Crystal	Case	Theory	Sn–N distance to the leaving group [Å]
Sn(OH)<sub>3</sub>-NHSn(OH)<sub>3</sub> dissolved in water	before any attack on the bond shown by the dash	B3LYP-D4/C-PCM	2.005